Computed values

vacancy-ordered double perovskite Cs2WCl6 (space group Fm-3m), (111) surface, 18.3 Å film; DFT (PBE); average distance from each atom to its closest neighbor 2.682 Å; film thickness t from the outermost nuclear positions 15.03 Å; shortest interatomic contact 2.386 Å
α-LiH₂N (space group I-4, tetragonal), carbon substituting for nitrogen, x_C = 25%; DFT (r2SCAN); net spin magnetisation per cell 1 μB; max. atomic spin moment ms 0.418 μB
(0001) Cr₂CN surface (space group P-3m1, trigonal), 8.1 Å thick film; DFT (r2SCAN); calculated E_gap 0.0 eV
Sn₂S₂TeSe (space group P3m1, trigonal), neutral tin vacancy (site 4 of 4), supercell size: 36 atoms; DFT (LDA); density of electronic states g(E) within roughly 0.4 eV on either side of the Fermi level 0.217 states/eV per atom